monoclinic gold fluoride (AuF) (space group P21/m)
functional: r2SCAN with spin–orbit coupling
remark: The undoped crystal's own electrons and holes change the coefficient by 10 μV/K or more up to 10²⁰ per cm³ at 300 K, up to 10²⁰ at 600 K and up to 10²⁰ at 900 K, and the second set's often at heavier doping and lower temperature too. Those values hang on the overlap, and on giving electrons and holes the same relaxation time. r2SCAN can close a real gap. HSE06 gives these bands a gap of 0.23 eV
intrinsic carrier density at room temperature: 8.4e+19 cm⁻³
intrinsic carrier density at 600 K: 1.4e+20 cm⁻³
intrinsic carrier density at 900 K: 2.3e+20 cm⁻³

beta-SnS (space group Cmcm)
functional: r2SCAN with spin–orbit coupling
remark: The undoped crystal's own electrons and holes change the coefficient by 10 μV/K or more up to 10¹⁸ per cm³ at 600 K and up to 10¹⁹ at 900 K, and the second set's often at heavier doping and lower temperature too. Those values hang on the gap, and on giving electrons and holes the same relaxation time. r2SCAN usually makes a gap too narrow. HSE06 gives these bands a gap of 0.55 eV
intrinsic carrier density at room temperature: 1.2e+16 cm⁻³
intrinsic carrier density at 600 K: 7.2e+17 cm⁻³
intrinsic carrier density at 900 K: 4e+18 cm⁻³

orthorhombic BaSrMgAsP (space group Cmc21)
functional: r2SCAN with spin–orbit coupling
intrinsic carrier density at 600 K: 2.9e+14 cm⁻³
intrinsic carrier density at 900 K: 3.4e+16 cm⁻³

orthorhombic mercury zinc oxide (HgZn3O4) (space group Pmn21)
functional: HSE06 with spin–orbit coupling
intrinsic carrier density at 900 K: 3.1e+16 cm⁻³

tetragonal Cu2AlBSe4 (space group I-4)
functional: r2SCAN with spin–orbit coupling
intrinsic carrier density at 900 K: 1e+15 cm⁻³

tetragonal SrSbSe2F (space group P4/nmm)
functional: r2SCAN with spin–orbit coupling
remark: The undoped crystal's own electrons and holes change the coefficient by 10 μV/K or more up to 10¹⁹ per cm³ at 300 K, up to 10¹⁹ at 600 K and up to 10²⁰ at 900 K, and the second set's often at heavier doping and lower temperature too. Those values, of which some even have their sign reversed, hang on the gap, and on giving electrons and holes the same relaxation time. r2SCAN usually makes a gap too narrow. HSE06 gives these bands a gap of 0.06 eV
intrinsic carrier density at room temperature: 3.8e+18 cm⁻³
intrinsic carrier density at 600 K: 1.6e+19 cm⁻³
intrinsic carrier density at 900 K: 3.9e+19 cm⁻³

monoclinic indium gallium telluride (InGaTe3) (space group Cc)
functional: r2SCAN with spin–orbit coupling
remark: The undoped crystal's own electrons and holes change the coefficient by 10 μV/K or more up to 10¹⁸ per cm³ at 900 K, and the second set's often at heavier doping and lower temperature too. Those values hang on the gap, and on giving electrons and holes the same relaxation time. r2SCAN usually makes a gap too narrow. HSE06 gives these bands a gap of 1.18 eV
intrinsic carrier density at 600 K: 1.3e+16 cm⁻³
intrinsic carrier density at 900 K: 4.5e+17 cm⁻³

orthorhombic barium samarium copper sulfide (BaSmCuS3) (space group Cmcm)
functional: r2SCAN with spin–orbit coupling
intrinsic carrier density at 900 K: 2.5e+16 cm⁻³

trigonal BaGaGeH (space group P3m1)
functional: r2SCAN with spin–orbit coupling
remark: The undoped crystal's own electrons and holes change the coefficient by 10 μV/K or more up to 10¹⁸ per cm³ at 600 K and up to 10¹⁹ at 900 K, and the second set's often at heavier doping and lower temperature too. Those values, of which some even have their sign reversed, hang on the gap, and on giving electrons and holes the same relaxation time. r2SCAN usually makes a gap too narrow. HSE06 gives these bands a gap of 0.81 eV
intrinsic carrier density at room temperature: 1e+14 cm⁻³
intrinsic carrier density at 600 K: 6.8e+16 cm⁻³
intrinsic carrier density at 900 K: 1.2e+18 cm⁻³

tetragonal barium hafnium sulfide (Ba2HfS4) (space group I4/mmm)
functional: HSE06 with spin–orbit coupling
intrinsic carrier density at 900 K: 7.1e+15 cm⁻³

InAlSb2 (space group I-42d)
functional: r2SCAN with spin–orbit coupling
remark: The undoped crystal's own electrons and holes change the coefficient by 10 μV/K or more up to 10¹⁸ per cm³ at 900 K, and the second set's often at heavier doping and lower temperature too. Those values hang on the gap, and on giving electrons and holes the same relaxation time. r2SCAN usually makes a gap too narrow. HSE06 gives these bands a gap of 1.15 eV
intrinsic carrier density at 600 K: 2.6e+15 cm⁻³
intrinsic carrier density at 900 K: 1.3e+17 cm⁻³

Ba5Bi2O2 (space group C2/m)
functional: r2SCAN with spin–orbit coupling
remark: The undoped crystal's own electrons and holes change the coefficient by 10 μV/K or more up to 10¹⁹ per cm³ at 900 K, and the second set's often at heavier doping and lower temperature too. Those values hang on the gap, and on giving electrons and holes the same relaxation time. r2SCAN usually makes a gap too narrow. HSE06 gives these bands a gap of 1.11 eV
intrinsic carrier density at 600 K: 1.9e+16 cm⁻³
intrinsic carrier density at 900 K: 9.1e+17 cm⁻³